When Bi₃SbO₂S₄ [Cm, #8] is calculated with GGA-PBEsol, the median of the optical transition energies is 3.457 eV and the Bi₂OS₂–Sb₂OS₂ mixing energy (Cmc21 endmembers as reference) is -3.66 meV/atom. When TiBaAs₂O₈ [P3̄, #147] is calculated with HSE12s, the median of the optical transition energies is 10.72 eV. We ran GGA-PBEsol on MgGe₂O₃ [C2/m, #12] and found that its median of the optical transition energies is 5.386 eV and its directionally averaged hole effective mass (harmonic mean) is 1.708 m₀. When V₂MgCa₂O₈ [R3̄m, #166] is calculated with MN12-SX, the median of the optical transition energies is 9.287 eV.